Simulation summary

compound  space group  functional  remark  bulk modulus [GPa]
SnTiSiGeO7  P1  MACE-MPA-0 (machine-learned potential)  -  100
As2 Li1 O6 Ru1  R3  DFT (PBEsol)  not the ground state  35
Al2 As1 Ga2 Sb3  R3m  PET-OMat-S (machine-learned potential)  -  49
anti-K2NiF4-type Ca$_{4}$As$_{2}$O  -  DFT (PBEsol)  -  62
In1 Pd9 Sn2  P$\bar{3}$m1  PET-OMat-S (machine-learned potential)  -  143
O3 Ti1 Zn1  Cmc2$_{1}$  rigid-ion Morse (force field)  doubtful: it relaxed to a cell whose proportions differ from the given one's by over 8%  180
YSc2AlN4  R3m  DFT (PBEsol)  -  205
Ba2SrO3  P-3m1  DFT-LDA  -  91
Au3 Cu1 Nb4 V2  Amm2  DFT (PBEsol)  doubtful: it relaxed to a cell whose proportions differ from the given one's by over 8%  195
Ag1 Hf2 Nb1  P4/mmm  DFT (PBEsol)  -  128
Al1 Fe6 Ga3 V2  Immm  r2SCAN meta-GGA  doubtful  109
Al3P2As  Imm2  DFT (PBEsol)  -  82